When an orthorhombic ScHf<sub>2</sub>Sb(010) slab (Cmcm, no. 63) is calculated with the study of adsorption in BEEF-vdW (on RPBE's structures), the spread of the adsorption energy of O over BEEF-vdW's ensemble is 0.37 eV.
We ran the study of adsorption in BEEF-vdW (on RPBE's structures) on the (0001) surface of Ti2In2N (R-3m) and found that its spread of the adsorption energy of O over BEEF-vdW's ensemble is 0.23 eV.
When a rhombohedral ZrNb<sub>3</sub>C<sub>4</sub>(01-18) slab (R-3m, no. 166) is calculated with the study of adsorption in BEEF-vdW (on RPBE's structures), the spread of the adsorption energy of O over BEEF-vdW's ensemble is 0.12 eV.
When a rhombohedral Mg<sub>4</sub>Rh<sub>3</sub>Ag(0001) slab (R-3m, no. 166) is calculated with the study of adsorption in BEEF-vdW (on RPBE's structures), the spread of the adsorption energy of O over BEEF-vdW's ensemble is 0.36 eV, the spread of the adsorption energy of OOH over BEEF-vdW's ensemble is 0.33 eV and the spread of the adsorption energy of O less that of OOH over BEEF-vdW's ensemble is 0.19 eV.
We ran the study of adsorption in BEEF-vdW (on RPBE's structures) on a rhombohedral La<sub>2</sub>NCl(0001) slab (R-3m, no. 166) and found that its spread of the adsorption energy of O over BEEF-vdW's ensemble is 0.39 eV.
When an orthorhombic FeB(111) slab (Cmcm, no. 63) is calculated with the study of adsorption in BEEF-vdW (on RPBE's structures), the spread of the adsorption energy of O over BEEF-vdW's ensemble is 0.25 eV.
When a tetragonal Th<sub>4</sub>PdAg(211) slab (I422, no. 97) is calculated with the study of adsorption in BEEF-vdW (on RPBE's structures), the spread of the adsorption energy of O over BEEF-vdW's ensemble is 0.38 eV, the spread of the adsorption energy of OOH over BEEF-vdW's ensemble is 0.32 eV and the spread of the adsorption energy of O less that of OOH over BEEF-vdW's ensemble is 0.23 eV.
We ran the study of adsorption in BEEF-vdW (on RPBE's structures) on a monoclinic HfTa<sub>2</sub>N<sub>4</sub>(201) slab (C2/m, no. 12) (slab: large) and found that its spread of the adsorption energy of O over BEEF-vdW's ensemble is 0.41 eV.
We ran the study of adsorption in BEEF-vdW (on RPBE's structures) on an orthorhombic Fe<sub>2</sub>CoAl(112) slab (Immm, no. 71) and found that its spread of the adsorption energy of O over BEEF-vdW's ensemble is 0.28 eV, its spread of the adsorption energy of C over BEEF-vdW's ensemble is 0.38 eV and its spread of the adsorption energy of C less that of O over BEEF-vdW's ensemble is 0.49 eV.
We ran the study of adsorption in BEEF-vdW (on RPBE's structures) on the (100) surface of Sc6Co16Si7 (Fm-3m) and found that its spread of the adsorption energy of O over BEEF-vdW's ensemble is 0.55 eV, its spread of the adsorption energy of N over BEEF-vdW's ensemble is 0.46 eV and its spread of the adsorption energy of N less that of O over BEEF-vdW's ensemble is 0.27 eV.
When a tetragonal SrCu<sub>2</sub>Sb<sub>2</sub>(112) slab (P4/nmm, no. 129) (slab: large) is calculated with the study of adsorption in BEEF-vdW (on RPBE's structures), the spread of the adsorption energy of O over BEEF-vdW's ensemble is 0.47 eV.
When an orthorhombic Ti<sub>3</sub>IrO(130) slab (Cmcm, no. 63) is calculated with the study of adsorption in BEEF-vdW (on RPBE's structures), the spread of the adsorption energy of O over BEEF-vdW's ensemble is 0.33 eV, the spread of the adsorption energy of OH over BEEF-vdW's ensemble is 0.28 eV and the spread of the adsorption energy of O less that of OH over BEEF-vdW's ensemble is 0.16 eV.